Computed values

CC(O)O/Cu(111); rev-vdW-DF2; d_min(C–Cu), adsorbate C to surface Cu 1.89 Å; d_min(O–Cu), adsorbate O to surface Cu 1.97 Å; r(C–C) within the adsorbate 1.49 Å; r_max(C–O), adsorbate-internal bonds 1.31 Å